First-principles data

- rhombohedral SrCN2(01-12)/cubic MgSc2S4(110) junction: r²SCAN+rVV10 work of separation 0.781 J/m2, minimum atom–atom distance between film and substrate 2.19 Å, dipole-induced potential shift at the interface -0.851 eV
- P63/mmc Ru(10-11) on R-3c Ga2O3(0001), fit 2: r²SCAN+rVV10 (remark: this method failed a lab check: work of separation) work of separation 1.83 J/m2
- cubic TmTl(110)/cubic Cu(100) junction, lattice match 3: r²SCAN+rVV10 work of separation 2.56 J/m2, minimum atom–atom distance between film and substrate 2.72 Å, contact potential -0.712 eV
- cubic Al(110)/rhombohedral Pt2Te3(0001) junction: r²SCAN+rVV10 work of separation 0.724 J/m2, minimum atom–atom distance between film and substrate 2.69 Å, contact potential -0.432 eV
- cubic Ge(110)/cubic GaP(110) junction: r²SCAN+rVV10 work of separation 2.29 J/m2, minimum atom–atom distance between film and substrate 2.35 Å, dipole-induced potential shift at the interface 0.158 eV
- Pnma SrZrO3(010) on I41/amd BaCu2O2(001): r²SCAN+rVV10 work of separation 2.48 J/m2, minimum atom–atom distance between film and substrate 1.97 Å, dipole-induced potential shift at the interface 0.889 eV
- P63/mmc Mg(10-10) on I4/mcm V5Si3(101): r²SCAN+rVV10 work of separation 2.33 J/m2, minimum atom–atom distance between film and substrate 2.58 Å, contact potential -0.694 eV
- SiC(111)B [F-43m]/hexagonal MoTe2(0001) junction: r²SCAN+rVV10 work of separation 0.689 J/m2, minimum atom–atom distance between film and substrate 2.64 Å, dipole-induced potential shift at the interface 0.664 eV
- P212121 BaSiO3(001) on P42/mnm TiO2(101): r²SCAN+rVV10 work of separation 1.20 J/m2, minimum atom–atom distance between film and substrate 2.05 Å, dipole-induced potential shift at the interface -2.84 eV
- cubic InAs(110)/orthorhombic MgB7(011) junction: r²SCAN+rVV10 work of separation 1.68 J/m2, minimum atom–atom distance between film and substrate 2.16 Å, dipole-induced potential shift at the interface -0.887 eV
- tetragonal CaCrO4(101)/cubic GaSb(110) junction: r²SCAN+rVV10 work of separation 0.369 J/m2, minimum atom–atom distance between film and substrate 1.92 Å, dipole-induced potential shift at the interface 2.09 eV
- P63/mmc Mo2GaC(0001) on P42/mnm SnO2(100): r²SCAN+rVV10 (remark: this method failed a lab check: work of separation) work of separation 3.48 J/m2
- orthorhombic Cr3C2(001)/cubic Cu(100) junction: r²SCAN+rVV10 work of separation 3.77 J/m2, minimum atom–atom distance between film and substrate 2.26 Å, contact potential 0.0694 eV
- I4/mmm In(101) on P63/mcm Nb5N6(0001): r²SCAN+rVV10 work of separation 1.74 J/m2, minimum atom–atom distance between film and substrate 2.89 Å, contact potential 0.422 eV
- rhombohedral RbLuO2(0001)/cubic ThO2(111) junction: r²SCAN+rVV10 work of separation 0.193 J/m2, minimum atom–atom distance between film and substrate 3.37 Å, dipole-induced potential shift at the interface -0.304 eV
- tetragonal Zn3P2(001)/cubic ZnSe(100) junction: r²SCAN+rVV10 work of separation 1.55 J/m2, minimum atom–atom distance between film and substrate 2.33 Å, dipole-induced potential shift at the interface -1.80 eV
- Pnma NiSi(111) on C2/m Ni3Sn4(001): r²SCAN+rVV10 work of separation 2.87 J/m2, minimum atom–atom distance between film and substrate 2.25 Å, contact potential 0.0649 eV
- orthorhombic BiNbO4(010)/monoclinic YTaO4(001) junction: r²SCAN+rVV10 work of separation 0.424 J/m2, minimum atom–atom distance between film and substrate 2.69 Å, dipole-induced potential shift at the interface -0.309 eV
- cubic Gd2O3(110)/orthorhombic GdGaO3(100) junction: r²SCAN+rVV10 work of separation 1.76 J/m2, minimum atom–atom distance between film and substrate 2.23 Å, dipole-induced potential shift at the interface -1.29 eV
- P-3m1 Er2O2Se(0001) on P63/mmc WSe2(0001): r²SCAN+rVV10 work of separation 0.376 J/m2, minimum atom–atom distance between film and substrate 3.19 Å, dipole-induced potential shift at the interface 0.123 eV
- cubic TiN(100)/orthorhombic BeO2H2(011) junction: r²SCAN+rVV10 (remark: this method failed a lab check: work of separation) work of separation 0.615 J/m2
- tetragonal MoSi2(001)/tetragonal ZnGa2Se4(001) junction: r²SCAN+rVV10 (remark: this method failed a lab check: work of separation) work of separation 1.51 J/m2
- R-3c ZnCO3(10-14) on R-3 CaMgC2O6(10-14): r²SCAN+rVV10 work of separation 1.43 J/m2, minimum atom–atom distance between film and substrate 2.03 Å, dipole-induced potential shift at the interface 1.06 eV
- orthorhombic Cu3Sn(001)/tetragonal WSi2(001) junction: r²SCAN+rVV10 work of separation 2.26 J/m2, minimum atom–atom distance between film and substrate 2.31 Å, contact potential -0.0398 eV
- R-3m CuRhO2(01-12) on Fm-3m MgO(100): r²SCAN+rVV10 work of separation 1.93 J/m2, minimum atom–atom distance between film and substrate 1.97 Å, dipole-induced potential shift at the interface 1.48 eV
- cubic Ag(100)/cubic ScS(100) junction: r²SCAN+rVV10 work of separation 1.15 J/m2, minimum atom–atom distance between film and substrate 2.65 Å, contact potential 1.67 eV
- trigonal SrMg2As2(10-11)/tetragonal AlInAs2(112) [zincblende (110)] junction: r²SCAN+rVV10 work of separation 0.596 J/m2, minimum atom–atom distance between film and substrate 2.58 Å, dipole-induced potential shift at the interface -1.26 eV
- cubic Au(110)/orthorhombic Ag2O3(010) junction: r²SCAN+rVV10 (remark: this method failed a lab check: work of separation) work of separation 1.93 J/m2
- hexagonal Re(10-11)/cubic Sc2O3(110) junction: r²SCAN+rVV10 (remark: this method failed a lab check: work of separation) work of separation 2.04 J/m2
- hexagonal Mg(0001)/cubic YMg(100) junction, lattice match 4: r²SCAN+rVV10 work of separation 1.61 J/m2, minimum atom–atom distance between film and substrate 3.13 Å, contact potential 0.840 eV
- cubic TiN(100)/hexagonal Sm(0001) junction: r²SCAN+rVV10 work of separation 2.08 J/m2, minimum atom–atom distance between film and substrate 2.45 Å, contact potential -0.503 eV
- orthorhombic BiTaO4(010)/trigonal MgBe2N2(0001) junction: r²SCAN+rVV10 work of separation 0.437 J/m2, minimum atom–atom distance between film and substrate 1.66 Å, dipole-induced potential shift at the interface -1.21 eV